First-principles data

ordered W₀.₄Mo₀.₆N (P6̄m2) by PET-MAD-S 1.6 (machine-learned potential) => elastic constant C44 73.58 GPa, Hill-averaged Poisson ratio 0.335
ordered Cs₀.₅Rb₀.₅CaBi (P4mm) by PET-OMat-S (machine-learned potential) => elastic constant C44 5.32 GPa, Hill-averaged Poisson ratio 0.278, polycrystalline P-wave velocity 2.417 km/s, transverse wave speed cT in a polycrystalline solid 1.340 km/s, Debye temperature (elastic) 124.7 K
ScIrBi (F-43m) by PBEsol => elastic constant C44 39.04 GPa, Hill-averaged Poisson ratio 0.340, polycrystalline P-wave velocity 3.974 km/s, transverse wave speed cT in a polycrystalline solid 1.958 km/s, Debye temperature (elastic) 233.9 K
Al₂S₃ (I4₁md) by SevenNet-0 (machine-learned potential) => elastic constant C44 16.89 GPa, Hill-averaged Poisson ratio 0.266, polycrystalline P-wave velocity 4.978 km/s, transverse wave speed cT in a polycrystalline solid 2.810 km/s, Debye temperature (elastic) 319.3 K